When trigonal Hf₂TiRh₉ (P3̄m1) is calculated with HSE06, the bulk modulus is 250 GPa. We ran PBEsol on rhombohedral B₅P₃Sb₂ (R3m) (+2% biaxial strain parallel to (0001)) and found that its minimum optical phonon frequency ω_min at the Γ point (imaginary modes negative) is 79.42 cm^-1.